DFT results

At the r²SCAN ΔSCF level, a Zn atom (with a share of the trapped electrons; neighbours O at 1.99, 2.01 and 2.11 Å; nearest metal Zn at 2.53 Å; 1.3 Å from the defect) at an O vacancy (charge 0; the missing O was bonded to 1 Ga and 2 Zn; nearest metals Zn at 1.3 Å, Ga at 1.6 Å, Zn at 1.7 Å, Zn at 3.4 Å and Ga at 3.5 Å) in amorphous Ga-Zn oxide (Ga:Zn = 1:2) (remark: not checked against measurements; a learned potential made the glass) shows a core-level Zn 2p binding-energy shift (relative to its element's mean in the defect-free film) of 0.18 eV.